Computed values

r2SCAN+rVV10 gives an α-In₂Se₃-like In₂S₃ homobilayer in AcBbA BcCaB registry (bottom layer tetrahedral side up, top layer tetrahedral side down) (anions in capital letters, lowest plane first, field D/ε0 applied along the stacking axis, positive bottom to top, atoms not allowed to move, steps give the vacuum over the slab relative to that under it, omitting the drop the field alone would produce) (remark: not checked against measurements) a potential step at an applied field of -2 V/nm of -3055.6 mV, a potential step at an applied field of -1 V/nm of -1517.7 mV, a potential step at an applied field of -0.4 V/nm of -595.3 mV, a potential step at an applied field of 0 V/nm of 19.6 mV, a potential step at an applied field of 0.4 V/nm of 635.2 mV and a potential step at an applied field of 1 V/nm of 1557.1 mV.
harmonic transition-state theory on r2SCAN+rVV10//rev-vdW-DF2 predicts that the reaction SiClN(CH3)2* → SiN(CH3)2* + Cl* on Si-terminated NiSi2(111) (remark: the same calculation in rev-vdW-DF2 missed its lab check on barriers) has a log10 of the forward rate coefficient in s⁻¹ at 200 °C of 6.9, a log10 of the forward rate coefficient in s⁻¹ at 300 °C of 8.2, a log10 of the forward rate coefficient in s⁻¹ at 400 °C of 9.1 and a log10 of the reverse rate coefficient in s⁻¹ per surface site at 300 °C, for unit coverages of the reacting species of 6.2.
r²SCAN gives a Zn atom (with a share of the trapped electrons; neighbours O at 2.00, 2.11 and 2.21 Å; nearest metal Zn at 2.50 Å; 1.53 Å from the defect) at an O vacancy (charge 0; the missing O was bonded to 1 Ga and 3 Zn; nearest metals Zn at 1.5 Å, Zn at 1.6 Å, Zn at 1.9 Å, Ga at 2.6 Å and Zn at 3.1 Å) in amorphous In-Ga-Zn oxide (In:Ga:Zn = 1:3:6) (remark: such values missed their lab check; a learned potential made the glass; includes a lasting rearrangement of the glass) a ⁶⁷Zn quadrupolar coupling constant C_Q of 22.4 MHz and a quadrupolar asymmetry of 0.84.
r²SCAN predicts that an O atom (bonded to 2 In and 1 Ga; 2.42 Å from the defect) at interstitial H (charge +1; as a hydroxyl; nearest metals Zn at 2.6 Å, In at 2.6 Å, In at 2.7 Å, Ga at 3.3 Å and Ga at 3.6 Å) in reduced-density amorphous InGaZnO₄ (ρ = 4.75 g cm⁻³) (remark: not checked against measurements; a learned potential made the glass; includes a lasting rearrangement of the glass; without the cell's charged background, about 0.2 eV higher per unit of positive charge; with the core hole its sign may differ) has an initial-state O 1s core-level shift (CLS) from the mean O binding energy in the defect-free film of -0.26 eV and an O 1s binding energy shift without final-state effects, relative to the same atom in the absence of the defect of -0.19 eV.
harmonic transition-state theory on optB88-vdW//rev-vdW-DF2 predicts that cyclo[C(CHCH)CH(O)CHCHCHCH]* + * → cyclo[C(CHC)CH(O)CHCHCHCH]* + H* over Ru(101̄1) (remark: the same calculation in rev-vdW-DF2 missed its lab check on barriers) has a log10 of the forward rate coefficient in s⁻¹ at 200 °C of 9.0, a log10 of the forward rate coefficient in s⁻¹ at 300 °C of 9.8, a log10 of the forward rate coefficient in s⁻¹ at 400 °C of 10.4 and a log10 of the reverse rate coefficient in s⁻¹ per surface site at 300 °C, for unit coverages of the reacting species of 6.0.
PBEsol ΔSCF on r2SCAN+rVV10 geometries gives a C atom (in C4H10Ga; bonded to 3 H and C; one of 2 alike) of the adsorbed product of the step O-H* + GaEt3 → O-GaEt2* + C2H6 on hydroxylated α-cristobalite SiO₂(101) (single silanols, 4.9 OH/nm²) (coverage = 0.61/nm2) (remark: its lab check passed, but had no case like this; the product may have lower forms) a C 1s core-level binding energy (CLBE, from the surface's pre-adsorption vacuum level, aligned to one measured peak) of 289.84 eV.
scalar-relativistic r2SCAN gives an isolated pair of neutral Cr and W atoms (lowest electronic state found, classical scattering by the repulsive part of the potential, by centre-of-mass energy) (remark: not checked against measurements) a transport cross-section σtr at E = 100 eV of 3.80 Å², a transport cross-section σtr at E = 300 eV of 2.55 Å², a transport cross-section σtr at E = 1000 eV of 1.51 Å² and a transport cross-section σtr at E = 3000 eV of 0.826 Å².
r2SCAN+rVV10 gives WCl5 adsorbed on a full inhibitor layer of acetic acid (bound by AcOH + NH2* → C2H3O2* + NH3; 4.3 per nm²) on a-Si₃N₄ with 4.3 NH₂/nm² and 4.3 NH/nm² (surface cell area 1.16 nm²) (remark: not checked against measurements; one patch of a glass that a learned potential made; the slab has a lower form) a molecular adsorption energy, E(surface + molecule) − E(surface) − E(molecule) of -1.04 eV.